With DFT-r2SCAN, we obtain for Be3MgSiP4(10-10) (P63mc) a γ_surf of 0.68 J m-2.
With r2SCAN+U, we obtain for the (10-10) surface of Mg2Fe3SbO9 (P63/mcm) a γ_surf of 1.26 J m-2.
With DFT-r2SCAN, we obtain for the (211) surface of Mn2Pd (Fd-3m) (remark: perhaps lowered by a distortion) a γ_surf of 0.38 J m-2.
With DFT-r2SCAN, we obtain for Ti3Se4(10-10) (P63/m) a γ_surf of 0.61 J m-2.